Simulation summary

With HSE06 on r²SCAN geometries, we obtain for a Ga atom (neighbours O at 1.85, 1.87, 1.88 and 1.88 Å; nearest metal Ga at 2.98 Å; 5.17 Å from the defect) at an O vacancy with one H 2.8 Å away (charge 0; as H on metal; the missing O was bonded to 1 In and 2 Ga; the metals nearest to the vacant site are Ga at 2.1 Å, In at 2.2 Å, Ga at 2.6 Å, In at 2.8 Å and Ga at 3.2 Å) in amorphous In-Ga oxide (In:Ga = 1:5) (remark: not checked against measurements; a learned potential made the glass; this method's Ga and In couplings were 30 to 70% too small in two measured radicals; the isotropic part lacks core polarization; this form is never the stable one in HSE06) an isotropic hyperfine parameter for ⁶⁹Ga of 53.9 MHz, a smallest-magnitude principal component of the ⁶⁹Ga HFC tensor of 52.0 MHz, a principal value of A(⁶⁹Ga) with the second-largest magnitude of 52.4 MHz and a ⁶⁹Ga hyperfine coupling Azz (largest-magnitude principal value) of 57.2 MHz.

With HSE06 on r²SCAN geometries, we obtain for a Ga atom (neighbours O at 1.86, 1.90, 1.92, 1.97 and 1.99 Å; nearest metal Ga at 2.95 Å; 3.68 Å from the defect) at an O vacancy holding one H (charge 0; as H on metal; the missing O was bonded to 3 Ga; nearest metals Ga at 1.9 Å, Ga at 2.2 Å, Ga at 2.3 Å, Ga at 3.0 Å and Ga at 3.5 Å) in am-Ga2O3 (remark: not checked against measurements; a learned potential made the glass; this method's Ga and In couplings were 30 to 70% too small in two measured radicals; the isotropic part lacks core polarization; this form is never the stable one in HSE06) an isotropic hyperfine parameter for ⁶⁹Ga of 34.9 MHz, a smallest-magnitude principal component of the ⁶⁹Ga HFC tensor of 32.5 MHz, a principal value of A(⁶⁹Ga) with the second-largest magnitude of 33.1 MHz and a ⁶⁹Ga hyperfine coupling Azz (largest-magnitude principal value) of 39.0 MHz.

Calculations on a Ga atom (neighbours O at 1.84, 1.84, 1.85 and 1.95 Å; H at 1.96 Å; nearest metal Zn at 2.84 Å; 1.96 Å from the defect) at an O vacancy with one H 2.5 Å away (charge 0; as H on metal; the missing O was bonded to 1 Ga and 2 Zn; the metals nearest to the vacant site are Ga at 1.6 Å, Zn at 1.7 Å, Zn at 2.3 Å, Ga at 3.2 Å and Ga at 3.4 Å) in amorphous Ga-Zn mixed oxide with a molar Ga-to-Zn ratio of 1:1 with HSE06 on r²SCAN geometries (remark: not checked against measurements; a learned potential made the glass; this method's Ga and In couplings were 30 to 70% too small in two measured radicals; the isotropic part lacks core polarization; this form is never the stable one in HSE06) yield an isotropic hyperfine parameter for ⁶⁹Ga of -19.6 MHz, a smallest-magnitude principal component of the ⁶⁹Ga HFC tensor of -15.3 MHz, a principal value of A(⁶⁹Ga) with the second-largest magnitude of -21.5 MHz and a ⁶⁹Ga hyperfine coupling Azz (largest-magnitude principal value) of -22.2 MHz.

With HSE06 on r²SCAN geometries, we obtain for a Ga atom (neighbours O at 1.81, 1.85 and 1.92 Å; nearest metal Zn at 3.00 Å; 2.37 Å from the defect) with the most spin in its sphere at an O vacancy holding one H (charge 0; as H on metal; the missing O was bonded to 1 In and 2 Ga; nearest metals Ga at 1.7 Å, In at 2.2 Å, Ga at 2.4 Å, Ga at 3.4 Å and Ga at 3.8 Å) in a-In–Ga–Zn–O with cation ratio In:Ga:Zn = 2:3:1 (remark: not checked against measurements; a learned potential made the glass; this method's Ga and In couplings were 30 to 70% too small in two measured radicals; the isotropic part lacks core polarization; this form is never the stable one in HSE06) an isotropic hyperfine parameter for ⁶⁹Ga of 1699 MHz, a smallest-magnitude principal component of the ⁶⁹Ga HFC tensor of 1632 MHz, a principal value of A(⁶⁹Ga) with the second-largest magnitude of 1633 MHz and a ⁶⁹Ga hyperfine coupling Azz (largest-magnitude principal value) of 1833 MHz.